The (11-20) surface of K2MgCoH6 (P-3m1) (11.5 Å film) was studied in SG4, where its work function Φ equals 2.45 eV.